- TiZr5Hf2C4N4 (space group C2/m, No. 12): r2SCAN density of states within about 0.4 eV of the Fermi level 0.295 states/eV per atom, energy of mixing from HfTi3C2N2 and HfZr3C2N2 in the R-3m structure 21.68 meV/atom